First-principles data

crystal & symmetry & theory & remark & TO phonon at Γ [cm⁻¹] \\
\hline
cubic strontium titanium oxide & Pm$\bar{3}$m & BLYP & the highest polar mode's & 497 \\